Simulation summary

Calculations on Ge substituting for Ga (site 2 of 5) in Ga5AlAs4Sb2 (Pmm2) (1 in 10) with hybrid DFT (HSE06) yield a theoretical widest DOS gap near the Fermi level EF of 0.519 eV and a theoretical ε(lowest unoccupied) − ε(highest occupied) of 0.000 eV. With BEEF-vdW, we obtain for neutral Va_S (site 2 of 2) in Sc8CS4 (R-3m) (26 atoms per supercell, pure elements as reference) (remark: doubtful: it includes the strain energy of another functional's geometry) an energy of formation of 4.4 eV. With hybrid DFT (HSE06), we obtain for Sb_Se (next to 1 Cd and 3 Hg) in Cd2HgSSe2 (P3m1) (site fraction 1/8) (remark: doubtful) a theoretical widest DOS gap near the Fermi level EF of 0.362 eV, a total magnetic moment per cell of 0.000 μ_B and a maximum spin magnetic moment on a single atom of 0.000 μ_B. Calculations on Pb_In in CaAuIn (Pnma) (12.5% Pb doping) with DFT (r2SCAN) yield a lattice constant a of 7.406 Å, a b of 4.655 Å, a c of 8.390 Å, a mean dopant–neighbour distance over the 4 closest atoms of 2.914 Å and a lattice volume change on a per-atom basis of 1.004 %. Calculations on Zn_Au (next to 6 Al and 3 Sc) in ScAuAl (P-62c) (site fraction 1/12) with PET-OMAD-S (machine-learned potential) yield a substitutional energy of 1.1 eV. With vdW-DF2, we obtain for the La6RuSn2 (10-10) surface (P-62m) (d_slab = 21.8 Å) a work function φ of 3.0 eV. With DFT (PBEsol), we obtain for the (100) surface of NaMg2AlSe4 (I-42m) (9.4 Å film) an electron affinity χ of 4.1 eV. With DFT (PBEsol), we obtain for a vanadium substitutional on Hf (site 2 of 2) in Hf3Pd4Bi2Sb2 (Fmm2) (site fraction 1/9) a substitutional energy of 2.2 eV. Calculations on NbCrTe5 (P21/m) with HISS yield a density of states within about 0.4 eV of the Fermi energy of 0.152 states/eV per atom, a spin polarization P close to the Fermi level of 16.03 % and a maximum spin magnetic moment on a single atom of 3.354 μ_B. With optB86b-vdW, we obtain for neutral Sn_In (next to 1 In, 6 Ni and 2 Sn) in Ni2InSn (Pmm2) (24 atoms per supercell) a density of states within about 0.4 eV of the Fermi energy of 0.534 states/eV per atom. Calculations on Bi substituting for Sn (next to 2 Ge and 2 Sn) in Si2GeSn (Pmm2) (1 in 8) with optPBE-vdW (remark: doubtful: it includes the strain energy of another functional's geometry) yield a substitutional energy of 0.8 eV. With HISS, we obtain for the ordered Sc0.5In0.25Al0.25N (110) surface (P4mm) (d_slab = 11.1 Å) a theoretical lowest direct bandgap of 2.530 eV. With DFT (r2SCAN), we obtain for pyrite-type SnN2 a heat of formation of 0.3 eV atom⁻¹. Calculations on the CaMg2Cu2 (010) surface (Cmc21) (d_slab = 9.0 Å) with PET-OMAD-S (machine-learned potential) yield a surface energy per unit area of 0.5 J/m^2. With r2SCAN+rVV10, we obtain for neutral Va_Ni (next to 11 Ni and 1 Si) in Ni8Si (I4/mmm) (Ni-rich limit, 27-atom supercell) (remark: doubtful: it includes the strain energy of another functional's geometry) an energy of formation of 1.9 eV. With hybrid DFT (HSE06), we obtain for the (11-20) surface of YScCu2O4 (P-3m1) (8.4 Å film) a surface energy per unit area of 1.0 J/m^2. Calculations on neutral Va_Se (site 2 of 2) in Mo3VS6Se2 (Cm) (24 atoms per supercell) with GFN1-xTB (tight binding) (remark: doubtful: it relaxed to a cell whose proportions differ from the given one's by over 8%) yield a density of states within about 0.4 eV of the Fermi energy of 0.606 states/eV per atom. Calculations on Si substituting for Sn in NiAs-type SnCu (P63/mmc) (1 in 16) with DFT (PBEsol) yield a density of states within about 0.4 eV of the Fermi energy of 0.338 states/eV per atom. With EAM (force field), we obtain for AgAu5Cu10 (Immm) a transverse elastic wave velocity in the polycrystal of 1.380 km s⁻¹ and a θD from elastic constants of 193.4 K. With DFT (r2SCAN), we obtain for the Y3Ni2AuIn3 (10-10) surface (P-62m) (d_slab = 13.0 Å) an average nearest-neighbor distance of 2.767 Å, a distance between the top and bottom atomic planes of the slab of 11.55 Å and a shortest interatomic contact of 2.634 Å. With DFT (r2SCAN), we obtain for Al_Ta in Ba3SrTa2O9 (P-3m1) (site fraction 1/4) a total magnetic moment per cell of 2 μ_B and a maximum spin magnetic moment on a single atom of 0.594 μ_B. With DFT (r2SCAN), we obtain for the (100) surface of Sr2HgAsSb (Cmc21) (4.6 Å film) an electron affinity χ of 3.0 eV. With DFT (PBEsol), we obtain for the BaAg2GeS4 (001) surface (I222) (d_slab = 8.0 Å) a theoretical lowest direct bandgap of 1.741 eV. Calculations on neutral Va_O (site 4 of 8) in Mg3Sn5O8 (Pm) (32 atoms per supercell, pure elements as reference) with MACE-MPA-0+D3(BJ) (machine-learned potential) yield an energy of formation of 4.3 eV. With HSE12, we obtain for the copper aluminium diselenide (101) surface (P42/m) (d_slab = 4.2 Å) an electron affinity χ of 3.2 eV. With DFT (r2SCAN), we obtain for the Ba2Cu3O5 (010) surface (Immm) (d_slab = 5.9 Å) a surface energy per unit area of 0.9 J/m^2. Calculations on P_S in KN2O2SF5 (P21/m) (site fraction 1/4) with GW (G₀W₀@HSE06) (remark: doubtful) yield a theoretical widest DOS gap near the Fermi level EF of 4.547 eV. Calculations on neutral Cu_Zn (next to 7 Cu and 1 Ni) in NiCu2Zn3 (P-3m1) (36 atoms per supercell, pure elements as reference) with hybrid DFT (HSE06) (remark: doubtful: it includes the strain energy of another functional's geometry) yield an energy of formation of 0.3 eV. With DFT (r2SCAN), we obtain for LaScAs2Te2 (Pmn21) (remark: doubtful) a me* of 0.37 m0. With DFT (PBEsol), we obtain for the HgSnS (11-20) surface (P3m1) (d_slab = 3.9 Å) (remark: doubtful: the reference from which the result counts may be unsound) a surface energy per unit area of 0.3 J/m^2. Calculations on neutral W_Mo in TaNb2W4Mo (Pmmm) (32 atoms per supercell, pure elements as reference) with hybrid DFT (HSE06) (remark: doubtful: it includes the strain energy of another functional's geometry) yield an energy of formation of 0.1 eV. With r2SCAN+rVV10, we obtain for Ge_Al in InAlTe3 (R3m) (site fraction 1/7) a substitutional energy of 0.7 eV.